Calculated properties

| Formula | Space group | System | Method | Result |
|---|---|---|---|---|
| LiCuZr$_{4}$S$_{8}$ | F$\bar{4}$3m | - | GGA-PBE | mass per unit volume 3.957 g/cc; mean nearest-neighbor separation 2.412 angstrom; cell length a 10.51 angstrom; ⟨d⟩ from the Zr site to its 6 NNs 2.589 angstrom |
| TiMoRu$_{2}$Si$_{2}$ | Pmc2$_{1}$ | - | GGA-PBEsol | enthalpy of formation -0.64 eV per atom |
| Li2TaNbO6 | R3 | +3% biaxial strain in the (0001) plane | GGA-PBE | calculated bandgap energy 3.44 eV |
| BaInCrF7 | C2/c | - | r²SCAN | total magnetic moment per atom 0.00 μB per atom |